DFT results

* rhombohedral Ca5Y3S8 (space group R-3m, #166), V_Y^{0} defect, 32-atom cell, from the pure elements: TM (remark: doubtful: it includes the strain energy of another functional's geometry) E_f 2.14 eV
* rhombohedral PtNi3GeSi3 (space group R3, #146), V_Si^{0} defect, 32-atom cell, from the pure elements: vdW-DF-cx (remark: doubtful: it includes the strain energy of another functional's geometry) E_f -0.56 eV
* tetragonal La2Ir3AgGa4 (space group P-4m2, #115), V_Ga^{0} defect (site 3 of 3), 30-atom cell, from the pure elements: SevenNet-l3i5 (machine-learned potential) E_f 1.21 eV
* trigonal NbW2MoTe8 (space group P3m1, #156), Nb_Te^{0} defect (site 4 of 8), 36-atom cell, from the pure elements: r²SCAN+rVV10 E_f 3.03 eV
* tetragonal Nb4ZnSi (space group P4/mcc, #124), V_Nb^{0} defect, 24-atom cell, from the pure elements: PET-OMAD-S (machine-learned potential) E_f 2.85 eV
* orthorhombic Zn4SSeTe2 (space group Pmm2, #25), Se_S^{0} defect, 32-atom cell, from the pure elements: r²SCAN E_f 0.14 eV
* trigonal In2Ga4P3Sb3 (space group P3m1, #156), Sb_In^{0} defect (next to 3 P and 1 Sb), 48-atom cell, from the pure elements: r²SCAN E_f 2.30 eV
* tetragonal V3P (space group I-4, #82), H_i^{0} defect, 32-atom cell, from the pure elements: vdW-DF2 (remark: doubtful: it includes the strain energy of another functional's geometry) E_f 0.15 eV
* tetragonal Ca2HfPt4Ga3 (space group P-4m2, #115), Hf_Pt^{0} defect (site 2 of 3), 30-atom cell, from the pure elements: GGA-PBEsol E_f 1.68 eV
* trigonal CaMg5P4 (space group P-3m1, #164), V_Mg^{0} defect (site 1 of 3), 40-atom cell, from the pure elements: vdW-DF3-opt1 E_f 3.40 eV
* La6Rh2CoPt (space group R3), neutral Co-on-Rh antisite (next to 6 La and 1 Pt), 30-atom cell, from the pure elements: HSE (remark: doubtful: it includes the strain energy of another functional's geometry) E_f 2.50 eV
* tetragonal CaAgZnSi2 (space group I-4m2, #119), Ag_i^{0} defect, 25-atom cell, from the pure elements: HSE (remark: doubtful: it includes the strain energy of another functional's geometry) E_f 2.60 eV
* hexagonal CaMg6In4 (space group P-6m2, #187), V_Mg^{0} defect (11-fold site), 33-atom cell, from the pure elements: GGA-PBEsol (remark: doubtful: the cells may differ in a second way, such as a distortion that only some of them made, so their differences needn't come from the stated change) E_f 0.85 eV
* orthorhombic Ta5W (space group Cmmm, #65), V_W^{0} defect, 24-atom cell, Ta-rich: GGA-PBEsol E_f 3.24 eV
* hexagonal Mg14NbBi (space group P-6m2, #187), V_Mg^{0} defect (next to 10 Mg and 2 Nb), 48-atom cell, from the pure elements: PET-OMat-S (machine-learned potential) E_f 1.43 eV
* hexagonal Zr4AsN2S (space group P-6m2, #187), V_Zr^{0} defect (site 1 of 2), 32-atom cell, from the pure elements: r²SCAN E_f 1.89 eV